Simulation summary

Crystal, Space group, Method, Spin wave stiffness D [meV Å²], Exchange stiffness coefficient [pJ/m]
β-TiFeH, Pmma, DFT (r2SCAN), 882, 12